Simulation summary

YRhAs (P-62m) by r2SCAN → worst-axis resistivity scaling figure of merit ρ_0 × λ 26.7 ×10⁻¹⁶ Ω m²
Nb4SnB2As (P-6m2) by r2SCAN → worst-axis resistivity scaling figure of merit ρ_0 × λ 23.2 ×10⁻¹⁶ Ω m²
Sc2Pd9Bi (P4/mmm) by r2SCAN → worst-axis resistivity scaling figure of merit ρ_0 × λ 52.0 ×10⁻¹⁶ Ω m²
W2NI8 (P-1) by r²SCAN+U+rVV10 → worst-axis resistivity scaling figure of merit ρ_0 × λ 231 ×10⁻¹⁶ Ω m², transport spin polarisation 98 %
LaCoC2 (Cc) by r2SCAN → worst-axis resistivity scaling figure of merit ρ_0 × λ 728 ×10⁻¹⁶ Ω m²
Mg8Pt2Zn (Immm) by r2SCAN → worst-axis resistivity scaling figure of merit ρ_0 × λ 17.5 ×10⁻¹⁶ Ω m²
Pd2Cu2Sb (R-3m) by r2SCAN → worst-axis resistivity scaling figure of merit ρ_0 × λ 12.9 ×10⁻¹⁶ Ω m²
BaCrRuP2 (I-4m2) by r2SCAN → worst-axis resistivity scaling figure of merit ρ_0 × λ 73.8 ×10⁻¹⁶ Ω m²
Ni2As3 (R-3c) by r2SCAN → worst-axis resistivity scaling figure of merit ρ_0 × λ 17.1 ×10⁻¹⁶ Ω m²
Ta2Ru5ZnB2 (P4/mbm) by r2SCAN → worst-axis resistivity scaling figure of merit ρ_0 × λ 33.9 ×10⁻¹⁶ Ω m²
YNiPtGa (P63mc) by r2SCAN → worst-axis resistivity scaling figure of merit ρ_0 × λ 15.0 ×10⁻¹⁶ Ω m²
Ca2IrPd3As4 (P-4m2) by r2SCAN → worst-axis resistivity scaling figure of merit ρ_0 × λ 29.9 ×10⁻¹⁶ Ω m²